{"formula": "Fe6OF11", "sg": "Cm, monoclinic", "xc": "r2SCAN+U", "elastic stiffness C46 [GPa]": 11.8}
{"formula": "AuPtPd2Sc4", "sg": "R-3m, rhombohedral", "xc": "r2SCAN meta-GGA", "elastic stiffness C11 [GPa]": 184, "elastic stiffness C12 [GPa]": 99.9, "elastic stiffness C13 [GPa]": 97.3, "elastic stiffness C33 [GPa]": 184, "elastic stiffness C44 [GPa]": 40.7, "elastic stiffness C14 [GPa]": -3.2}
{"formula": "Ca2MnSbO6", "sg": "P-1", "xc": "r2SCAN+U", "elastic stiffness C24 [GPa]": -0.6, "elastic stiffness C25 [GPa]": -2.0, "elastic stiffness C26 [GPa]": -25.5, "elastic stiffness C34 [GPa]": -11.1, "elastic stiffness C35 [GPa]": -2.8, "elastic stiffness C36 [GPa]": 1.2}
{"formula": "Ag2PtPd6", "sg": "C2/m, monoclinic", "xc": "r2SCAN meta-GGA", "elastic stiffness C44 [GPa]": 73.8, "elastic stiffness C55 [GPa]": 38.3, "elastic stiffness C66 [GPa]": 77.3, "elastic stiffness C15 [GPa]": 31.9, "elastic stiffness C25 [GPa]": 4.6, "elastic stiffness C35 [GPa]": -21.5}